Computed values

| compound | space group | system | functional | result |
|---|---|---|---|---|
| (11-20)-oriented In$_{2}$Ga$_{2}$AlP$_{5}$ surface | R3m | film 4.0 angstroms in thickness | DFT (r2SCAN) | mean distance to the nearest neighbour 2.345 Å; distance between the film's outermost nuclei 2.738 Å; shortest distance between two atoms 2.277 Å |
| CoFe | P-6m2 | (11-20) surface, 8.7 Å film | DFT (PBE) | mean distance to the nearest neighbour 2.423 Å; distance between the film's outermost nuclei 7.751 Å; shortest distance between two atoms 2.356 Å |
| Li2PdIn | F-43m | (110) surface, 4.5 Å film | DFT (PBEsol) | mean distance to the nearest neighbour 2.641 Å; distance between the film's outermost nuclei 2.907 Å; shortest distance between two atoms 2.583 Å |
| (11-20)-oriented ScGa$_{3}$C$_{3}$ surface | P-6m2 | film 6.9 angstroms in thickness | DFT (r2SCAN) | mean distance to the nearest neighbour 1.984 Å; distance between the film's outermost nuclei 5.206 Å; shortest distance between two atoms 1.852 Å |
| (10-10)-oriented wurtzite GaSb surface | - | film 7.5 angstroms in thickness | DFT (PBEsol) | mean distance to the nearest neighbour 2.610 Å; distance between the film's outermost nuclei 5.582 Å; shortest distance between two atoms 2.577 Å |
| (001)-oriented wolframite InTaO$_{4}$ surface | - | film 7.8 angstroms in thickness | DFT (r2SCAN) | mean distance to the nearest neighbour 1.931 Å; distance between the film's outermost nuclei 6.855 Å; shortest distance between two atoms 1.820 Å |
| (010)-oriented BaSe$_{2}$ surface | C2/c | film 7.2 angstroms in thickness | DFT (r2SCAN) | mean distance to the nearest neighbour 2.682 Å; distance between the film's outermost nuclei 5.815 Å; shortest distance between two atoms 2.395 Å |
| β-Si3N4 | P63/m | (0001) surface, 4.4 Å film | DFT (PBE) | mean distance to the nearest neighbour 1.681 Å; distance between the film's outermost nuclei 3.626 Å; shortest distance between two atoms 1.623 Å |
| (010)-oriented TiSi surface | Cmmm | film 4.1 angstroms in thickness | DFT (PBEsol) | mean distance to the nearest neighbour 2.603 Å; distance between the film's outermost nuclei 2.076 Å; shortest distance between two atoms 2.581 Å |
| CuO | P42/mmc | (101) surface, 10.1 Å film | DFT (PBEsol) | mean distance to the nearest neighbour 1.874 Å; distance between the film's outermost nuclei 8.612 Å; shortest distance between two atoms 1.823 Å |
| NaBiSSe | R3m | (11-20) surface, 6.2 Å film | DFT (PBE) | mean distance to the nearest neighbour 2.694 Å; distance between the film's outermost nuclei 4.210 Å; shortest distance between two atoms 2.466 Å |
| (11-20)-oriented In$_{2}$NP surface | P3m1 | film 9.7 angstroms in thickness | DFT (PBE) | mean distance to the nearest neighbour 2.248 Å; distance between the film's outermost nuclei 8.818 Å; shortest distance between two atoms 2.081 Å |
| (001)-oriented HfTiO$_{4}$ surface | P2/c | film 10.1 angstroms in thickness | DFT (PBEsol) | mean distance to the nearest neighbour 1.940 Å; distance between the film's outermost nuclei 8.511 Å; shortest distance between two atoms 1.887 Å |
| (010)-oriented Ta$_{2}$O$_{5}$ surface | Pmmn | film 6.5 angstroms in thickness | DFT (PBEsol) | mean distance to the nearest neighbour 1.926 Å; distance between the film's outermost nuclei 4.522 Å; shortest distance between two atoms 1.879 Å |
| (010)-oriented TaNbSb$_{2}$ surface | Imm2 | film 11.1 angstroms in thickness | DFT (PBEsol) | mean distance to the nearest neighbour 2.750 Å; distance between the film's outermost nuclei 9.693 Å; shortest distance between two atoms 2.617 Å |
| V2TaMoC4 | C2/m | (010) surface, 6.0 Å film | DFT (PBEsol) | mean distance to the nearest neighbour 1.997 Å; distance between the film's outermost nuclei 4.569 Å; shortest distance between two atoms 1.914 Å |
| (110)-oriented La$_{2}$Co$_{3}$ surface | Cmce | film 4.3 angstroms in thickness | DFT (PBEsol) | mean distance to the nearest neighbour 2.552 Å; distance between the film's outermost nuclei 3.236 Å; shortest distance between two atoms 2.355 Å |
| (010)-oriented BaSbBr surface | Fdd2 | film 5.1 angstroms in thickness | DFT (PBEsol) | mean distance to the nearest neighbour 2.907 Å; distance between the film's outermost nuclei 2.645 Å; shortest distance between two atoms 2.739 Å |
| NbWSe4 | Pmn21 | sheet, 2 layers | PBE+D3(BJ) | mean distance to the nearest neighbour 2.569 Å; height between the outermost atoms 9.938 Å; mean spacing of the layers 6.171 Å |
| (010)-oriented Ti$_{2}$Nb$_{3}$CN$_{4}$ surface | Immm | film 4.3 angstroms in thickness | DFT (PBEsol) | mean distance to the nearest neighbour 2.113 Å; distance between the film's outermost nuclei 2.399 Å; shortest distance between two atoms 2.078 Å |
| (100)-oriented YNiSi$_{3}$ surface | Cmmm | film 7.8 angstroms in thickness | DFT (PBEsol) | mean distance to the nearest neighbour 2.395 Å; distance between the film's outermost nuclei 6.082 Å; shortest distance between two atoms 2.209 Å |
| (010)-oriented AgCu$_{2}$Sn surface | P2$_{1}$/m | film 9.0 angstroms in thickness | DFT (PBE) | mean distance to the nearest neighbour 2.675 Å; distance between the film's outermost nuclei 7.054 Å; shortest distance between two atoms 2.596 Å |
| (010)-oriented Ti$_{2}$HfCN$_{2}$ surface | Imm2 | film 6.5 angstroms in thickness | DFT (PBEsol) | mean distance to the nearest neighbour 2.100 Å; distance between the film's outermost nuclei 4.429 Å; shortest distance between two atoms 2.033 Å |
| (11-20)-oriented delafossite LaCuO$_{2}$ surface | R-3m | film 3.9 angstroms in thickness | DFT (r2SCAN) | mean distance to the nearest neighbour 1.896 Å; distance between the film's outermost nuclei 1.749 Å; shortest distance between two atoms 1.781 Å |
| (111)-oriented B32 LiCd surface | - | film 3.9 angstroms in thickness | DFT (PBE) | mean distance to the nearest neighbour 2.694 Å; distance between the film's outermost nuclei 2.639 Å; shortest distance between two atoms 2.639 Å |
| (010)-oriented MgZnO$_{2}$ surface | Cmmm | film 7.8 angstroms in thickness | DFT (r2SCAN) | mean distance to the nearest neighbour 1.895 Å; distance between the film's outermost nuclei 6.894 Å; shortest distance between two atoms 1.888 Å |
| (001)-oriented Zr$_{3}$CN$_{2}$ surface | I4/mmm | film 6.9 angstroms in thickness | DFT (PBEsol) | mean distance to the nearest neighbour 2.243 Å; distance between the film's outermost nuclei 4.689 Å; shortest distance between two atoms 2.191 Å |
| TaNbP4 | Cm | (010) surface, 8.1 Å film | DFT (PBEsol) | mean distance to the nearest neighbour 2.395 Å; distance between the film's outermost nuclei 6.552 Å; shortest distance between two atoms 2.165 Å |
| (10-10)-oriented PbS surface | P6$_{3}$mc | film 3.6 angstroms in thickness | DFT (PBE) | mean distance to the nearest neighbour 2.809 Å; distance between the film's outermost nuclei 1.447 Å; shortest distance between two atoms 2.809 Å |
| (001)-oriented layered perovskite K$_{2}$MnF$_{4}$ surface | - | film 19.7 angstroms in thickness | DFT (PBEsol) | mean distance to the nearest neighbour 2.243 Å; distance between the film's outermost nuclei 17.27 Å; shortest distance between two atoms 2.069 Å |
| TeO$_{2}$ | - | (001)-oriented film, approximately 9 Å thick, with Se on the outermost Te sites | DFT (PBEsol) | mean distance to the nearest neighbour 1.801 Å; height between the outermost atoms 7.431 Å; distance from a replaced site to the nearest atom of the rest of the film 1.721 Å |
| VO$_{2}$ | - | (100)-oriented film, approximately 9 Å thick, with S on the outermost O sites | DFT (PBE) | mean distance to the nearest neighbour 1.923 Å; height between the outermost atoms 9.985 Å; distance from a replaced site to the nearest atom of the rest of the film 2.268 Å |